DFT results

At the r²SCAN+rVV10 level, a free-standing (111) film of 8 cation layers cut from polar orthorhombic (Pca21) Hf0.5Zr0.5O2 (polar axis c, Hf and Zr in alternate planes, with 1 × (F⁻ added on the positive face and O replaced by F on the negative face) per 45 Å² cell) (remark: not checked against measurements) shows a mean cation Bader charge in cation layer 1 (counted from the polarization's positive face) of 2.66 e, a mean cation Bader charge in cation layer 2 (counted from the polarization's positive face) of 2.67 e, a mean cation Bader charge in cation layer 3 (counted from the polarization's positive face) of 2.67 e, a mean cation Bader charge in cation layer 4 (counted from the polarization's positive face) of 2.67 e, a mean cation Bader charge in cation layer 5 (counted from the polarization's positive face) of 2.67 e and a mean cation Bader charge in cation layer 6 (counted from the polarization's positive face) of 2.67 e.

At the r²SCAN+rVV10 level, an unsupported (101) nanosheet comprising 8 cationic layers of orthorhombic Pca21-ZrO₂ (polarized along c, with OH⁻ and H⁺ bound to the positive and negative surfaces respectively, each at a coverage of 1 per 37 Å²) (remark: not checked against measurements) shows a mean cation Bader charge in cation layer 1 (counted from the polarization's positive face) of 2.62 e, a mean cation Bader charge in cation layer 2 (counted from the polarization's positive face) of 2.66 e, a mean cation Bader charge in cation layer 3 (counted from the polarization's positive face) of 2.68 e, a mean cation Bader charge in cation layer 4 (counted from the polarization's positive face) of 2.68 e, a mean cation Bader charge in cation layer 5 (counted from the polarization's positive face) of 2.68 e and a mean cation Bader charge in cation layer 6 (counted from the polarization's positive face) of 2.68 e.

At the r²SCAN+rVV10 level, an unsupported (010) nanosheet comprising 2 cationic layers of orthorhombic Pca21-HfO₂ (bulk P ∥ c, clean slab) (remark: not checked against measurements) shows a mean cation Bader charge in cation layer 1 (counted from the surface, mean of both faces) of 2.55 e.